DFT results

Crystal	Space group	Theory	Result
tetragonal SrCu₄Sn₂	I4/mcm, no. 140	r²SCAN	DOS(EF) 0.29 per eV per atom
orthorhombic YMg₇Ni₅	Imm2, no. 44	r²SCAN	imaginary part of the interband dielectric function at 0.5 eV 104; imaginary part of the interband dielectric function at 0.75 eV 54; imaginary part of the interband dielectric function at 1 eV 32; imaginary part of the interband dielectric function at 1.25 eV 26; imaginary part of the interband dielectric function at 1.5 eV 22; imaginary part of the interband dielectric function at 2 eV 15
orthorhombic Ca₂Pt₂Ge₃	Cmcm, no. 63	r²SCAN	ρλ product along the least favorable axis 42.1 ×10⁻¹⁶ Ω m²
ZnBeSe2	P3m1	r²SCAN	computed band-gap energy 2.86 eV